DD-PBE0 on HSE06 geometries run on 4H-carborundum, substitutional As on the Si site neighboring substitutional Ti on the Si site, 4H polytype, charge 0, spin 1/2, on the hexagonal site of Si and the quasi-cubic site of Si, about Cs symmetry, nucleus: As with 4 C at 1.89 to 1.94 Å, part of the defect, 3.2 Å from the atom with the most spin finished: quadrupole coupling eQVzz/h of ⁷⁵As = -33.8 MHz, net spin on the atom (in its Voronoi cell) = 0.029 electrons